Simulation summary

BaCoF4 [Cmc21], +0.5% biaxial strain in the (001) plane | r²SCAN | largest spin moment on one atom 2.767 μB | energy relative to the unstrained cell 0.088 meV/atom | mean in-plane stress, positive in tension 0.462 GPa [measured: unstrained BaCoF4 (Cmc21): ordered moment 3.4 μB (for Co, 4.7 K)]
MnNiSb [I-4m2, No. 119] | vdW-DF-cx (remark: not the ground state) | net magnetic moment 0.00 μB per atom [measured: MnNiSb (C1b, F-43m): saturation moment per atom 1.3 μB]
HfO4V [P2_1/c, No. 14], -1.6% uniaxial strain along [010] | GGA-PBEsol | net magnetic moment 0.17 μB per atom
ordered Ge0.375Si0.625 [Cmm2, No. 35], at 4 GPa | GFN1-xTB (tight binding) | computed band gap 0.18 eV
NbO10PTa2 [Pm, No. 6] | GGA-PBE | density 5.744 g/cm³ | mean distance to the nearest neighbour 1.779 Å | lattice constant a 4.026 Å | lattice constant b 3.789 Å | lattice constant c 12.24 Å | β of the conventional cell 90.53 °
Br4CdPb, atomically thin sheet | GGA-PBE | mean electron effective mass 0.54 electron masses
CsCl-type PtSc | PW91 | computed band gap 0.00 eV [measured: band gap 0 eV (CsCl type, a metal, no gap)]
Ni3Sn4 [C2/m], -0.5% uniaxial strain along [010] | GGA-PBE | longest distance from Ni to its first shell of neighbours 2.793 Å | mean transverse strain 0.175 %
NiPtV [Pmmm, No. 47] | WC | computed band gap 0.00 eV
GaIn2P3 [I-4m2, No. 119] | LDA | computed band gap 0.79 eV
SnS, sheet | HSE06 | computed band gap 3.04 eV
Al6N5P [P3m1, No. 156] | GGA-PBEsol | volume 11.7 Å³ per atom
Ir2Au2Ga3Al3 [Pm] | rSCAN | density of states within about 0.2 eV of the Fermi level 0.192 states/eV per atom
Na2CO3 [C2/m], -1.5% biaxial strain in the (001) plane | PET-OMat-S+D3(BJ) (machine-learned potential) | energy relative to the unstrained cell 2.023 meV/atom | mean in-plane stress, positive in tension -1.903 GPa
ordered In0.5Al1.5BN3 [P3m1, No. 156] | GGA-PBE | mean electron effective mass 0.49 electron masses
PdFe2 [C2/c] | MACE-MPA-0 (machine-learned potential) | bulk modulus 146 GPa